First-principles data

## Ta$_3$Hf$_2$, (001) film, about 9 Å thick ({433} on the underlying cubic axes), with Ti for the outermost Hf
vdW-DF2 results
work function: 3.29 eV

## AlTa$_2$C MAX phase in P6$_3$/mmc, (11-20) slab, 7.7 Å film
r2SCAN+SOC results
work function: 3.81 eV

## Pd$_3$PtMg$_2$ in Cmmm, (100) slab, 4.0 Å film
optB88-vdW results
work function: 4.69 eV

## Y$_3$As$_2$Bi in P-3m1, (10-10) slab, 3.6 Å film
r2SCAN results
work function: 3.83 eV

## PdSc, (110) film, about 9 Å thick, with Hf for the outermost Sc
HSE06 results
work function: 3.04 eV

## Zn$_4$Pd$_5$Ta in P4/mmm, (110) slab, 6.0 Å film
vdW-DF2 results
work function: 4.77 eV

## Ni$_2$ZrLaGe$_2$ in P-3m1, (11-20) slab, 6.3 Å film
HSE06 results
work function: 3.93 eV

## pyrite-type lithium superoxide, (001) slab, 4.8 Å film
rev-vdW-DF2 results
work function: 5.58 eV

## Sc3Ru3BP2 in P-62m, (10-10) surface, 16.9 Å film
HSE12s results
work function: 3.55 eV

## Mo$_2$Ta$_5$, (0001) film, about 13 Å thick ({111} on the underlying cubic axes), with W for the outermost Ta
r2SCAN results
work function: 4.12 eV

## Ti$_5$CN$_4$ in I4/mmm, (001) slab, 10.6 Å film
HSE06 results
work function: 2.54 eV

## Ga$_2$Cu$_2$LaMg in P-3m1, (11-20) slab, 8.5 Å film
PBEsol results
work function: 3.89 eV

## NiPd$_3$Sb$_8$ in R-3, (0001) slab, 11.1 Å film
PBEsol results
work function: 4.45 eV

## W2Ga2Al7, (010) film, about 12 Å thick (on the ordered crystal's own axes), with In for the outermost Ga
PBEsol results
work function: 4.29 eV

## PdTiP, (001) film, about 11 Å thick (on the ordered crystal's own axes), with V for the outermost Ti
r2SCAN results
remark: doubtful
work function: 4.38 eV

## NbW$_2$TiO$_8$ in Cmm2, (010) slab, 10.3 Å film
r2SCAN results
work function: 4.05 eV

## InPt$_4$Sc$_3$ in R-3m, (10-10) slab, 6.6 Å film
HSE06 results
work function: 3.62 eV

## Cu$_4$ScLa in P6/mmm, (10-10) slab, 3.7 Å film
HSE06 results
work function: 4.13 eV

## PdBaGe$_3$, (100) film, about 9 Å thick
BLYP results
work function: 3.39 eV

## Ag$_2$Te$_2$Se in C2/m, (100) slab, 3.5 Å film
mBEEF results
work function: 5.24 eV

## NiB$_4$ in R-3m, (11-20) slab, 8.7 Å film
r2SCAN results
work function: 5.31 eV

## ZrGe3 in Cmcm, (001) surface, 7.6 Å film
PBEsol+D3(BJ) results
work function: 4.32 eV

## InPt$_3$ in P6$_3$/mmc, (0001) slab, 9.2 Å film
WC results
work function: 5.26 eV

## Ni$_2$Fe$_2$Mn in R-3m, (0001) slab, 4.0 Å film
r2SCAN results
work function: 3.63 eV

## CaIr2GaSi, (100) film, about 8 Å thick (on the ordered crystal's own axes), with Eu for the outermost Ca
HSE06 results
work function: 4.09 eV

## Bi$_2$La$_3$S in P-3m1, (11-20) slab, 4.5 Å film
r2SCAN results
work function: 2.91 eV

## CaSrSb in I4/mmm, (100) slab, 7.2 Å film
r2SCAN results
work function: 2.89 eV

## Al$_2$Zn$_3$Mg$_2$, (010) film, about 10 Å thick (on the ordered crystal's own axes), with Ag for the outermost Mg
PBEsol results
remark: doubtful
work function: 4.42 eV

## PtPd2Te6, (11-20) film, about 10 Å thick ({10-10} on the underlying hexagonal axes)
r2SCAN results
work function: 4.88 eV

## chromium phosphide (CrP) in I4$_1$md, (100) slab, 6.0 Å film
PBEsol results
remark: doubtful
work function: 4.71 eV

## Pd2Ni6N in Fm-3m, (111) surface, 4.2 Å film
PBEsol results
work function: 5.26 eV

## PtTi in P4/mmm, (110) slab, 9.8 Å film
HSE06 results
work function: 4.31 eV